Compound & Case & Method & Remark & Estimated outward kinetic energy of the ejected H atom after a recoil of 4.468 eV [eV] & Estimated outward kinetic energy of the ejected H atom after a recoil of 5.656 eV [eV] \\
\hline
(111)-oriented Si slab with one Si-H bond per top atom, to which 3.5 HCl per nm² is then added & recoil ejection of H from the surface, outward normal impulse on the hydrogen atom, bound to 1 surface silicon atom and recessed 0.20 Å from the highest atom, 1.15 nm² simulation cell at 0 K & r²SCAN molecular dynamics & not checked against measurements & 0.17 & 1.49 \\